[DFT-r2SCAN] Ca3In4Sn [Cmcm] (remark: metallic, and in good metals electrons carry most of the heat): bulk over shear modulus = 1.94, longitudinal sound speed = 3.73 km/s, transverse sound speed = 2.06 km/s, mean sound speed = 2.30 km/s, Debye temperature = 225 K, minimum lattice thermal conductivity = 0.47 W/(m K)
[DFT-r2SCAN] Ni₆ZnGa [P4/mmm, #123] (remark: metallic, and in good metals electrons carry most of the heat): bulk over shear modulus = 2.38, longitudinal sound speed = 5.81 km/s, transverse sound speed = 3.01 km/s, mean sound speed = 3.37 km/s, Debye temperature = 451 K, minimum lattice thermal conductivity = 1.3 W/(m K)
[r2SCAN+rVV10] C5H9NO6S [P-1]: bulk over shear modulus = 1.61, longitudinal sound speed = 4.27 km/s, transverse sound speed = 2.49 km/s, mean sound speed = 2.76 km/s, Debye temperature = 391 K, minimum lattice thermal conductivity = 1.2 W/(m K)
[DFT-r2SCAN] TiIrGa2 [Cmcm] (remark: metallic, and in good metals electrons carry most of the heat): bulk over shear modulus = 3.61, longitudinal sound speed = 4.64 km/s, transverse sound speed = 2.09 km/s, mean sound speed = 2.36 km/s, Debye temperature = 281 K, minimum lattice thermal conductivity = 0.79 W/(m K)